Relaxed structures from a DFT study of the reaction PH3(g) + CH3* → PH2* + CH4(g) (exchange with a surface group; the molecule's H atom bonds to the surface group's C atom, and the rest of the molecule stays on the surface) at a surface Ga atom on otherwise clean GaP(110); a neighbouring P bears H

They can include metastable forms, forms that only their symmetry keeps from distorting, and reference structures, such as a clean host or a free molecule. Many lattices were held, and may come from another functional. Learned potentials proposed many of the starting structures, and made any amorphous part.

A slab (1 C, 30 Ga, 19 H and 31 P atoms), relaxed in r2SCAN+rVV10 with the first 24 atoms held:
81
Lattice="11.5332 0 0 0 10.8736 0 0 0 25" pbc="T T F"
H 1.922 3.625 6
H 5.767 3.625 6
H 9.611 3.625 6
H 1.922 9.062 6
H 5.767 9.062 6
H 9.611 9.062 6
H 0 0.534 6.114
H 3.844 0.534 6.114
H 7.689 0.534 6.114
H 0 5.97 6.114
H 3.844 5.97 6.114
H 7.689 5.97 6.114
P 0 1.359 7.282
P 3.844 1.359 7.282
P 7.689 1.359 7.282
Ga 1.922 2.718 7.282
Ga 5.767 2.718 7.282
Ga 9.611 2.718 7.282
P 0 6.796 7.282
P 3.844 6.796 7.282
P 7.689 6.796 7.282
Ga 1.922 8.155 7.282
Ga 5.767 8.155 7.282
Ga 9.611 8.155 7.282
P 1.924 4.013 9.217
P 5.767 4.008 9.228
P 9.61 4.014 9.219
Ga 0.001 5.369 9.174
Ga 3.848 5.369 9.177
Ga 7.686 5.37 9.176
P 5.769 9.448 9.218
P 1.923 9.45 9.217
P 9.61 9.451 9.213
Ga -0.001 10.811 9.18
Ga 3.848 10.807 9.169
Ga 7.688 10.813 9.179
P 3.853 1.3 11.092
P 7.689 1.285 11.117
P 11.531 1.288 11.121
Ga 1.918 2.649 11.118
Ga 9.607 2.653 11.123
P 3.848 6.708 11.127
P 7.695 6.705 11.124
P 11.53 6.711 11.118
Ga 1.923 8.073 11.107
Ga 5.773 8.072 11.11
Ga 9.61 8.083 11.107
Ga 5.783 2.666 11.154
P 1.925 4.025 13.03
P 1.915 9.483 13.018
P 5.782 9.462 13.03
P 9.606 9.486 13.008
Ga 3.859 10.795 12.999
P 5.776 3.972 13.101
P 9.606 4.003 13.074
Ga 3.876 5.361 13.101
Ga 7.668 5.363 13.101
Ga 11.527 5.373 13.09
Ga 7.686 10.865 13.111
Ga 11.529 10.85 13.105
Ga 1.909 7.732 14.513
Ga 5.775 7.714 14.546
Ga 9.586 7.748 14.516
Ga 9.592 2.234 14.602
Ga 1.818 2.494 14.777
P 3.897 1.371 14.853
Ga 5.947 2.666 15.09
P 3.824 6.61 15.138
P 11.514 6.618 15.121
P 7.695 1.094 15.167
P 11.532 1.116 15.176
P 7.694 6.588 15.15
H 3.775 0.482 15.951
H 5.307 4.617 16.675
C 5.886 3.697 16.777
P 1.992 3.768 16.888
H 6.906 3.97 17.058
H 1.148 4.881 17.07
H 3.234 4.265 17.316
H 5.464 3.077 17.574
H 1.631 2.961 17.987

A slab (1 C, 30 Ga, 19 H and 31 P atoms), relaxed in r2SCAN+rVV10 with the first 24 atoms held:
81
Lattice="11.5332 0 0 0 10.8736 0 0 0 25" pbc="T T F"
H 1.922 3.625 6
H 5.767 3.625 6
H 9.611 3.625 6
H 1.922 9.062 6
H 5.767 9.062 6
H 9.611 9.062 6
H 0 0.534 6.114
H 3.844 0.534 6.114
H 7.689 0.534 6.114
H 0 5.97 6.114
H 3.844 5.97 6.114
H 7.689 5.97 6.114
P 0 1.359 7.282
P 3.844 1.359 7.282
P 7.689 1.359 7.282
Ga 1.922 2.718 7.282
Ga 5.767 2.718 7.282
Ga 9.611 2.718 7.282
P 0 6.796 7.282
P 3.844 6.796 7.282
P 7.689 6.796 7.282
Ga 1.922 8.155 7.282
Ga 5.767 8.155 7.282
Ga 9.611 8.155 7.282
P 1.922 4.007 9.227
P 5.765 4.018 9.214
P 9.612 4.014 9.218
Ga 0.004 5.371 9.177
Ga 3.838 5.373 9.18
Ga 7.691 5.371 9.174
P 1.921 9.447 9.22
P 5.766 9.449 9.218
P 9.612 9.452 9.214
Ga 0.001 10.813 9.178
Ga 3.842 10.806 9.167
Ga 7.689 10.809 9.178
P 0.001 1.284 11.117
P 3.836 1.299 11.092
P 7.692 1.286 11.12
Ga 5.771 2.649 11.107
Ga 9.616 2.652 11.119
P 3.841 6.704 11.134
P 7.693 6.714 11.115
P 11.529 6.707 11.124
Ga 1.918 8.073 11.114
Ga 5.764 8.073 11.109
Ga 9.613 8.083 11.107
Ga 1.906 2.665 11.153
P 5.768 4.048 13.022
P 1.9 9.461 13.038
P 5.77 9.475 13.024
P 9.621 9.476 13.016
Ga 3.825 10.785 12.995
P 1.911 3.977 13.097
P 9.617 4.008 13.063
Ga 0.02 5.372 13.105
Ga 3.801 5.377 13.129
Ga 7.707 5.39 13.096
Ga 7.696 10.826 13.092
Ga 0 10.865 13.112
Ga 5.771 7.715 14.522
Ga 9.623 7.732 14.528
Ga 9.637 2.248 14.59
Ga 5.904 2.361 14.578
Ga 1.924 7.708 14.559
P 3.798 1.384 14.856
Ga 1.733 2.672 15.082
P 7.7 6.601 15.136
P 7.706 1.105 15.18
P 11.523 1.096 15.17
P 3.86 6.601 15.164
P 11.529 6.585 15.151
H 3.967 0.506 15.955
H 5.025 3.961 16.522
H 6.769 4.149 16.901
P 1.901 3.891 17.077
H 0.496 3.819 17.29
C 5.802 3.81 17.279
H 5.855 2.764 17.584
H 2.132 2.684 17.804
H 5.521 4.424 18.136

A slab (1 C, 30 Ga, 19 H and 31 P atoms), relaxed in r2SCAN+rVV10 with the first 24 atoms held:
81
Lattice="11.5332 0 0 0 10.8736 0 0 0 25" pbc="T T F"
H 1.922 3.625 6
H 5.767 3.625 6
H 9.611 3.625 6
H 1.922 9.062 6
H 5.767 9.062 6
H 9.611 9.062 6
H 0 0.534 6.114
H 3.844 0.534 6.114
H 7.689 0.534 6.114
H 0 5.97 6.114
H 3.844 5.97 6.114
H 7.689 5.97 6.114
P 0 1.359 7.282
P 3.844 1.359 7.282
P 7.689 1.359 7.282
Ga 1.922 2.718 7.282
Ga 5.767 2.718 7.282
Ga 9.611 2.718 7.282
P 0 6.796 7.282
P 3.844 6.796 7.282
P 7.689 6.796 7.282
Ga 1.922 8.155 7.282
Ga 5.767 8.155 7.282
Ga 9.611 8.155 7.282
P 1.922 4.012 9.215
P 5.766 4.005 9.229
P 9.609 4.013 9.219
Ga 3.847 5.367 9.176
Ga 7.684 5.369 9.174
Ga 11.531 5.367 9.171
P 5.769 9.448 9.218
P 1.922 9.45 9.215
P 9.608 9.45 9.214
Ga 3.848 10.805 9.167
Ga 7.689 10.813 9.18
Ga 11.529 10.81 9.178
P 3.852 1.296 11.092
P 7.691 1.284 11.119
P 11.531 1.284 11.119
Ga 1.918 2.645 11.112
Ga 9.61 2.651 11.123
P 3.845 6.705 11.127
P 7.691 6.703 11.124
P 11.525 6.712 11.111
Ga 1.919 8.07 11.102
Ga 5.77 8.069 11.108
Ga 9.604 8.08 11.106
Ga 5.781 2.663 11.157
P 1.924 4.024 13.023
P 1.913 9.477 13.013
P 5.783 9.472 13.023
P 9.603 9.472 13.014
Ga 3.851 10.795 13.004
P 5.775 3.972 13.104
P 9.608 4.003 13.071
Ga 3.878 5.361 13.103
Ga 7.669 5.36 13.102
Ga 11.529 5.372 13.078
Ga 11.522 10.834 13.096
Ga 7.688 10.867 13.115
Ga 1.923 7.73 14.512
Ga 5.798 7.729 14.537
Ga 9.608 7.73 14.526
Ga 9.587 2.232 14.596
Ga 1.787 2.49 14.764
P 3.872 1.378 14.854
Ga 5.928 2.664 15.095
P 0.009 6.592 15.125
P 3.852 6.631 15.13
P 7.687 1.103 15.171
P 11.517 1.098 15.163
P 7.704 6.587 15.151
H 3.746 0.493 15.956
H 4.976 4.431 16.722
C 5.756 3.669 16.787
P 1.813 3.797 16.867
H 6.696 4.172 17.024
H 2.518 5.014 16.968
H 0.556 4.133 17.399
H 5.52 2.969 17.594
H 2.361 3.067 17.941

A slab (1 C, 30 Ga, 19 H and 31 P atoms), relaxed in r2SCAN+rVV10 with the first 24 atoms held:
81
Lattice="11.5332 0 0 0 10.8736 0 0 0 25" pbc="T T F"
H 1.922 3.625 6
H 5.767 3.625 6
H 9.611 3.625 6
H 1.922 9.062 6
H 5.767 9.062 6
H 9.611 9.062 6
H 0 0.534 6.114
H 3.844 0.534 6.114
H 7.689 0.534 6.114
H 0 5.97 6.114
H 3.844 5.97 6.114
H 7.689 5.97 6.114
P 0 1.359 7.282
P 3.844 1.359 7.282
P 7.689 1.359 7.282
Ga 1.922 2.718 7.282
Ga 5.767 2.718 7.282
Ga 9.611 2.718 7.282
P 0 6.796 7.282
P 3.844 6.796 7.282
P 7.689 6.796 7.282
Ga 1.922 8.155 7.282
Ga 5.767 8.155 7.282
Ga 9.611 8.155 7.282
P 1.923 4.019 9.21
P 5.767 4.006 9.23
P 9.611 4.013 9.217
Ga 3.852 5.373 9.181
Ga 7.685 5.371 9.177
Ga 11.529 5.372 9.173
P 1.924 9.447 9.219
P 5.769 9.442 9.22
P 9.608 9.452 9.215
Ga -0.001 10.806 9.176
Ga 3.85 10.802 9.164
Ga 7.685 10.811 9.177
P 0.001 1.28 11.12
P 3.852 1.296 11.09
P 7.689 1.286 11.113
Ga 1.92 2.647 11.098
Ga 9.61 2.647 11.116
P 3.847 6.704 11.135
P 7.692 6.704 11.125
P 11.523 6.714 11.114
Ga 1.922 8.067 11.111
Ga 5.771 8.07 11.118
Ga 9.604 8.083 11.109
Ga 5.779 2.666 11.159
P 1.926 4.058 13.007
P 5.791 9.448 13.025
P 1.923 9.456 13.035
P 9.597 9.472 13.028
Ga 3.868 10.77 12.984
P 5.772 3.976 13.106
P 9.6 4.001 13.055
Ga 3.898 5.395 13.141
Ga 7.666 5.372 13.109
Ga 11.511 5.382 13.088
Ga 11.53 10.808 13.086
Ga 7.675 10.862 13.1
Ga 1.764 2.343 14.513
Ga 9.617 7.714 14.533
Ga 9.584 2.247 14.584
Ga 1.93 7.701 14.551
Ga 5.79 7.869 14.743
P 3.862 1.377 14.842
Ga 5.926 2.689 15.102
P 0.002 6.574 15.14
P 7.71 6.578 15.135
P 7.68 1.113 15.154
P 11.512 1.104 15.178
P 3.855 6.61 15.168
H 3.63 0.493 15.925
C 5.752 3.652 16.811
H 4.87 4.296 16.812
P 6.076 9.147 16.884
H 6.637 4.27 16.98
H 7.397 9.463 17.244
H 5.425 10.33 17.29
H 5.669 2.922 17.623
H 5.717 8.306 17.96

A slab (1 C, 30 Ga, 19 H and 31 P atoms), relaxed in r2SCAN+rVV10 with the first 24 atoms held:
81
Lattice="11.5332 0 0 0 10.8736 0 0 0 25" pbc="T T F"
H 1.922 3.625 6
H 5.767 3.625 6
H 9.611 3.625 6
H 1.922 9.062 6
H 5.767 9.062 6
H 9.611 9.062 6
H 0 0.534 6.114
H 3.844 0.534 6.114
H 7.689 0.534 6.114
H 0 5.97 6.114
H 3.844 5.97 6.114
H 7.689 5.97 6.114
P 0 1.359 7.282
P 3.844 1.359 7.282
P 7.689 1.359 7.282
Ga 1.922 2.718 7.282
Ga 5.767 2.718 7.282
Ga 9.611 2.718 7.282
P 0 6.796 7.282
P 3.844 6.796 7.282
P 7.689 6.796 7.282
Ga 1.922 8.155 7.282
Ga 5.767 8.155 7.282
Ga 9.611 8.155 7.282
P 1.923 4.019 9.21
P 5.767 4.007 9.229
P 9.611 4.013 9.217
Ga 3.852 5.373 9.181
Ga 7.686 5.371 9.178
Ga 11.53 5.372 9.174
P 1.924 9.447 9.22
P 5.769 9.443 9.22
P 9.608 9.452 9.215
Ga 0 10.806 9.177
Ga 3.85 10.803 9.164
Ga 7.685 10.811 9.177
P 0.002 1.28 11.121
P 3.853 1.296 11.09
P 7.689 1.286 11.113
Ga 1.921 2.648 11.099
Ga 9.611 2.647 11.116
P 3.847 6.704 11.136
P 7.692 6.705 11.125
P 11.524 6.715 11.115
Ga 1.923 8.068 11.112
Ga 5.771 8.071 11.118
Ga 9.605 8.084 11.11
Ga 5.78 2.667 11.159
P 1.927 4.059 13.007
P 5.791 9.45 13.025
P 1.924 9.455 13.038
P 9.598 9.473 13.029
Ga 3.868 10.771 12.983
P 5.772 3.978 13.105
P 9.6 4.002 13.055
Ga 3.897 5.397 13.143
Ga 7.666 5.374 13.108
Ga 11.511 5.382 13.088
Ga 11.531 10.808 13.087
Ga 7.675 10.864 13.101
Ga 1.763 2.343 14.512
Ga 9.621 7.715 14.534
Ga 9.583 2.249 14.584
Ga 1.934 7.699 14.555
Ga 5.793 7.871 14.745
P 3.86 1.377 14.841
Ga 5.923 2.691 15.101
P 0.004 6.574 15.141
P 7.713 6.58 15.134
P 7.678 1.117 15.154
P 11.511 1.105 15.178
P 3.859 6.61 15.172
H 3.628 0.491 15.923
C 5.744 3.659 16.805
H 4.826 4.25 16.825
H 6.595 4.331 16.938
P 6.077 9.15 16.88
H 7.395 9.483 17.236
H 5.411 10.325 17.286
H 5.73 2.938 17.628
H 5.731 8.304 17.956

A slab (30 Ga, 15 H and 31 P atoms), relaxed in r2SCAN+rVV10 with the first 24 atoms held:
76
Lattice="11.5332 0 0 0 10.8736 0 0 0 25" pbc="T T F"
H 1.922 3.625 6
H 5.767 3.625 6
H 9.611 3.625 6
H 1.922 9.062 6
H 5.767 9.062 6
H 9.611 9.062 6
H 0 0.534 6.114
H 3.844 0.534 6.114
H 7.689 0.534 6.114
H 0 5.97 6.114
H 3.844 5.97 6.114
H 7.689 5.97 6.114
P 0 1.359 7.282
P 3.844 1.359 7.282
P 7.689 1.359 7.282
Ga 1.922 2.718 7.282
Ga 5.767 2.718 7.282
Ga 9.611 2.718 7.282
P 0 6.796 7.282
P 3.844 6.796 7.282
P 7.689 6.796 7.282
Ga 1.922 8.155 7.282
Ga 5.767 8.155 7.282
Ga 9.611 8.155 7.282
P 1.921 4.006 9.228
P 5.764 4.018 9.212
P 9.61 4.013 9.218
Ga 0.003 5.371 9.177
Ga 3.836 5.372 9.179
Ga 7.69 5.372 9.175
P 1.92 9.447 9.22
P 5.765 9.448 9.218
P 9.612 9.45 9.214
Ga 0 10.811 9.177
Ga 3.841 10.805 9.168
Ga 7.689 10.807 9.177
P -0.001 1.28 11.116
P 3.836 1.297 11.094
P 7.692 1.282 11.12
Ga 5.771 2.645 11.102
Ga 9.616 2.65 11.119
P 3.839 6.703 11.133
P 7.692 6.714 11.115
P 11.528 6.707 11.124
Ga 1.917 8.074 11.116
Ga 5.763 8.072 11.11
Ga 9.611 8.084 11.11
Ga 1.904 2.662 11.153
P 5.767 4.046 13.016
P 1.9 9.458 13.044
P 5.769 9.47 13.029
P 9.621 9.47 13.026
Ga 3.826 10.785 13.001
P 1.91 3.972 13.097
P 9.616 4.007 13.06
Ga 0.02 5.369 13.104
Ga 3.797 5.372 13.125
Ga 7.707 5.387 13.095
Ga 7.695 10.82 13.092
Ga -0.001 10.865 13.115
Ga 5.772 7.705 14.524
Ga 9.619 7.72 14.539
Ga 9.638 2.249 14.589
Ga 5.91 2.345 14.551
Ga 1.926 7.702 14.566
P 3.805 1.389 14.866
Ga 1.734 2.676 15.087
P 7.695 6.583 15.142
P 7.708 1.107 15.184
P 11.525 1.098 15.17
P 3.861 6.587 15.164
P 11.53 6.577 15.153
H 3.98 0.501 15.956
P 1.946 3.876 17.085
H 0.543 3.846 17.315
H 2.145 2.658 17.801
